- Pd<sub>2</sub>Si<sub>0.238</sub>As<sub>0.762</sub> in P-62m, no. 189, random substitutional alloy: DFT (r2SCAN) atomic volume 15.3 Å³ per atom
- LaV<sub>x</sub>Ti<sub>1−x</sub>O<sub>3</sub> (x = 0.5) in Pnma, no. 62, random substitutional alloy: r²SCAN+U atomic volume 12.4 Å³ per atom
- MgTiCrO<sub>4</sub> in P1, no. 1, random substitutional alloy: r²SCAN+U atomic volume 10.8 Å³ per atom
- LuNi<sub>x</sub>Rh<sub>1−x</sub>O<sub>3</sub> (x = 0.75) in Pnma, no. 62, random substitutional alloy: r²SCAN+U atomic volume 10.6 Å³ per atom